First-principles data

1. Ru2CoAl [P4/mmm]: DFT (LDA) density of states within about 0.2 eV of the Fermi level 1.233 states/eV per atom, mean Fermi velocity 2.552 10⁵ m/s, spin polarisation near the Fermi level -44.01 %, largest spin moment on one atom 1.264 μB
2. Cs2SnCl2At2 [I4/mmm]: SCAN formation energy -1.56 eV/atom